| compound | case | theory | remark | result |
|---|---|---|---|---|
| amorphous oxide with a metal composition of In:Ga:Zn = 1:1:2 | Zn atom (bonded to 4 O; 3.34 Å from the defect) at an O vacancy (charge +2; the missing O was bonded to 1 In and 3 Zn; nearest metals Zn at 2.0 Å, Zn at 2.0 Å, Zn at 2.3 Å, In at 2.4 Å and In at 3.3 Å) | LAK on r2SCAN geometries | such values missed their lab check; a learned potential made the glass; includes a lasting rearrangement of the glass | quadrupole coupling C_Q of ⁶⁷Zn 21.7 MHz |
| amorphous In-Ga oxide (In:Ga = 1:5) | O atom (neighbours Ga at 1.85 Å (which has 4 O), Ga at 1.88 Å (4 O), In at 2.12 Å (6 O); 2.48 Å from the defect) at an O vacancy (charge +1; the missing O was bonded to 1 In and 2 Ga; nearest metals In at 2.0 Å, Ga at 2.0 Å, Ga at 3.1 Å, Ga at 3.1 Å and Ga at 3.5 Å) | r2SCAN | a learned potential made the glass; this form is never the stable one in HSE06 | net s spin on the atom (in its PAW sphere) 0.005 electrons; net p spin on the atom (in its PAW sphere) 0.043 electrons |
| free-standing GaS monolayer with Al at the Ga site | - | r2SCAN+rVV10 | the carrier is lower when delocalised; such values missed their lab check | transition level above valence band (+2/+1) -1.10 eV; transition level below conduction band (+2/+1) 3.91 eV; transition level relative to the vacuum level (+2/+1) -7.60 eV |
| InGaZnO₄ (amorphous, quench rate = 270 K/ps) | Zn atom (bonded to 4 O; to 5 O without the defect; 3.40 Å from the defect) at an O vacancy (charge +2; the missing O was bonded to 1 In, 1 Ga and 2 Zn; nearest metals Zn at 1.6 Å, In at 2.3 Å, Zn at 2.3 Å, Ga at 2.7 Å and In at 3.4 Å) | LAK on r2SCAN geometries | such values missed their lab check; a learned potential made the glass | quadrupole coupling C_Q of ⁶⁷Zn 19.7 MHz |